Relaxed structures from a DFT study of the aqueous cleavage of the Sn-N bond of Sn(OH)3-NHSn(OH)3 (a cluster model of the oxidised surface of a nitride of Sn) by acid hydrolysis with H3O⁺; 3 further explicit waters, hydrolysis

They can include metastable forms and fragments. Learned potentials proposed many of the starting structures.

The products' complex (16 H, 1 N, 10 O and 2 Sn atoms, charge +1, singlet), relaxed in B3LYP-D4 in a continuum of water:
29
pbc="F F F"
O -1.642 -1.276 -2.584
Sn -0.96 0.404 -1.69
O 0.827 -0.823 -1.37
O -2.513 1.645 -2.066
N 0.058 1.14 -3.511
Sn 1.103 -0.495 2.61
O 1.598 -1.554 0.968
O 0.64 -2.031 3.845
O -0.749 0.291 2.433
O 2.532 0.227 3.792
O 1.608 1.236 1.389
O 0.103 1.739 -0.569
O -1.836 -0.329 0.174
H -2.484 -1.094 -3.03
H 0.822 -1.636 -1.902
H -3.251 1.484 -1.457
H 1.076 1.032 -3.447
H -0.444 2.508 -0.344
H -0.097 -2.554 3.49
H 1.474 -2.508 1.106
H -0.135 2.136 -3.662
H 2.65 -0.35 4.565
H -1.403 -0.075 1.063
H 2.526 1.264 1.072
H -0.252 0.636 -4.349
H 1.098 -1.101 -0.423
H 0.991 1.418 0.573
H -2.002 -1.287 0.193
H -1.335 -0.049 3.13

The reactants' complex (16 H, 1 N, 10 O and 2 Sn atoms, charge +1, singlet), relaxed in B3LYP-D4 in a continuum of water:
29
pbc="F F F"
O 0.255 0.273 -2.5
Sn -0.484 -1.3 -1.41
O 0.974 -2.673 -1.7
O -1.748 -1.844 -2.884
N 0.559 -0.65 0.373
Sn 0.824 1.41 1.066
O 0.897 3.281 1.828
O 2.813 1.027 1.048
O -1.517 -2.852 -0.085
O 0.777 2.185 -0.967
O -1.221 1.439 1.169
O 0.775 0.562 3.177
O -2.162 -0.125 -0.586
H -0.302 0.489 -3.265
H 0.801 -3.191 -2.502
H -2.3 -2.594 -2.615
H 0.125 -1.149 1.158
H 1.805 3.537 2.054
H 3.326 1.784 1.372
H -2.11 -2.502 0.603
H 0.575 1.454 -1.683
H 1.596 2.637 -1.233
H -0.92 -3.478 0.361
H -1.581 2.335 1.256
H 1.502 -1.048 0.298
H -0.096 0.256 3.486
H 1.397 -0.168 3.35
H -2.689 0.321 -1.27
H -1.871 0.584 0.105
